| Crystal | System | Theory | Result |
|---|---|---|---|
| gaseous C2H5F⁺ | doublet, cation of: fluoroethane | ωB97X-D3(BJ) | Hirshfeld charge on the CH3 group 0.45 e; Hirshfeld charge on the CH2 group 0.47 e; Hirshfeld charge on the F atom 0.07 e; Hirshfeld spin population on the CH3 group 0.46; Hirshfeld spin population on the CH2 group 0.36; Hirshfeld spin population on the F atom 0.18 |
| gaseous MeSH⁺ | doublet, cation of: methanethiol | ωB97X-D3(BJ) | Hirshfeld charge on the CH3 group 0.31 e; Hirshfeld charge on the SH group 0.69 e; Hirshfeld spin population on the CH3 group 0.13; Hirshfeld spin population on the SH group 0.87 |
| gaseous CH3CF3⁺ | doublet, cation of: 1,1,1-trifluoroethane | ωB97X-D3(BJ) | Hirshfeld charge on the CH3 group 0.44 e; Hirshfeld charge on the C atom that bears no H 0.37 e; Hirshfeld charge on each F atom 0.06 e; Hirshfeld spin population on the CH3 group 0.49; Hirshfeld spin population on the C atom that bears no H 0.21; Hirshfeld spin population on each F atom 0.10 |
| gaseous nPrCHO⁺ | doublet, cation of: butanal | ωB97X-D3(BJ) | Hirshfeld charge on the CH3 group 0.10 e; least positive Hirshfeld charge on one CH2 group 0.12 e; most positive Hirshfeld charge on one CH2 group 0.22 e; Hirshfeld charge on the CH group 0.46 e; Hirshfeld charge on the O atom 0.10 e; Hirshfeld spin population on the CH3 group 0.02 |